{"formula": "bixbyite In2O3", "sg": "Ia-3, no. 206", "case": "F_i-F_i pair, charge -1, spin 1/2, about C1 symmetry, nucleus: F with 2 In at 2.12 to 2.16 Å and 1 O at 2.31 Å, part of the defect, 2.31 Å from the atom with the most spin", "xc": "PBEsol on HSE06 geometries", "net spin on the atom (in its Voronoi cell) [electrons]": 0.081}
{"formula": "4H-SiC", "case": "P_C-H_i pair, 4H polytype, charge +1, spin 1/2, on the hexagonal site of C, about Cs symmetry, nucleus: Si with 3 C at 1.85 to 1.86 Å and 1 P at 2.18 Å, 3.88 Å from the atom with the most spin", "xc": "r2SCAN on HSE06 geometries", "remark": "this charge is never the stable one", "net spin on the atom (in its Voronoi cell) [electrons]": 0.099}
{"formula": "β-Si3N4", "sg": "P63/m", "case": "As on Si's site, charge 0, spin 1/2, about Cs symmetry, nucleus: Si with 4 N at 1.68 to 1.73 Å, 3.02 Å from the atom with the most spin, mean of 2 alike", "xc": "DD-PBE0 on HSE06 geometries", "remark": "this charge is never the stable one", "net spin on the atom (in its Voronoi cell) [electrons]": 0.023}
{"formula": "Si", "case": "B_Si-Cr_i pair, charge 0, spin 5/2, about C3v symmetry, nucleus: Si with 4 Si at 2.36 to 2.41 Å and 1 Cr at 2.79 Å, 2.79 Å from the atom with the most spin, mean of 3 alike", "xc": "PBEsol on HSE06 geometries", "net spin on the atom (in its Voronoi cell) [electrons]": 0.072}
{"formula": "monoclinic HfO2", "case": "C_O-V_O pair, charge -1, spin 1/2, on the O site with 4 Hf at a mean 2.20 Å and the O site with 3 Hf at a mean 2.08 Å, about C1 symmetry, nucleus: Hf with 5 O at 2.09 to 2.20 Å and 1 C at 2.11 Å, 4.1 Å from the atom with the most spin", "xc": "HSE06", "net spin on the atom (in its Voronoi cell) [electrons]": 0.149, "net s spin on the atom (in its PAW sphere) [electrons]": 0.001, "net p spin on the atom (in its PAW sphere) [electrons]": 0.003, "net d spin on the atom (in its PAW sphere) [electrons]": 0.066}
{"formula": "HfZrO4", "sg": "Pc", "case": "vacancy of O next to interstitial H, polar orthorhombic phase, Hf and Zr in alternate (001) planes, charge -2, spin 1/2, on the O site with 1 Hf and 2 Zr at a mean 2.11 Å, about C1 symmetry, nucleus: Hf with 7 O at 2.05 to 2.24 Å, 3.55 Å from the atom with the most spin", "xc": "HSE06", "net spin on the atom (in its Voronoi cell) [electrons]": 0.003, "net d spin on the atom (in its PAW sphere) [electrons]": 0.002}
{"formula": "rutile SnO2", "sg": "P42/mnm, no. 136", "case": "Ga_Sn center, charge 0, spin 1/2, about C2v symmetry, nucleus: Sn with 6 O at 2.05 to 2.08 Å, 4.19 Å from the atom with the most spin, mean of 4 alike", "xc": "DD-PBE0 on HSE06 geometries", "net spin on the atom (in its Voronoi cell) [electrons]": 0.000}
{"formula": "low quartz (SiO2)", "case": "C_O-Sn_Si pair, charge +1, spin 1/2, about C1 symmetry, nucleus: Si with 4 O at 1.60 to 1.68 Å, 2.87 Å from the atom with the most spin", "xc": "r2SCAN on HSE06 geometries", "remark": "this charge is never the stable one", "net spin on the atom (in its Voronoi cell) [electrons]": 0.011}